Calculated properties

| compound | symmetry | case | functional | formation enthalpy [eV] |
|---|---|---|---|---|
| rhombohedral HgCd<sub>4</sub>Se<sub>5</sub> | R3m, no. 160 | neutral vacant Hg site (Va<sub>Hg</sub>), Hg-rich conditions | r2SCAN+rVV10 | 2.04 |
| petedunnite (CaZnSi<sub>2</sub>O<sub>6</sub>) | C2/c, no. 15 | neutral vacant Ca site (Va<sub>Ca</sub>), Ca-rich conditions | DFT-r2SCAN | 10.45 |